Simulation summary

Within r2SCAN+rVV10, the reaction Si (adatom) + Ga (top layer) → Si (top layer) + Ga (adatom) (incorporation of an adatom) on adsorbate-free GaAs(110) (1.35 nm² simulation cell) is found to have an average distance from the Si adatom to its bonded host neighbors of 2.47 Å and a d_avg(Si–host) for the bonds of top-layer Si of 2.45 Å.
The reaction Si (adatom) + Ga (top layer) → Si (top layer) + Ga (adatom) (incorporation of an adatom) on clean GaP(110) slab (computational cell spanning 1.25 nm^2) was studied in r2SCAN+rVV10, where its mean length of the Si atom's bonds to the host (as an adatom) equals 2.41 Å and its mean length of the Si atom's bonds to the host (in the top layer) equals 2.36 Å.
Within r2SCAN+rVV10, a neutral Si atom on Ge's site in hydrogen-covered germanium (001) 2×1 surface (1.28 nm² simulation cell) is found to have an average Si–host bond length for Si in the sixth atomic layer of 2.41 Å and a mean length of the Si atom's bonds to the host (in the ninth atomic layer) of 2.41 Å.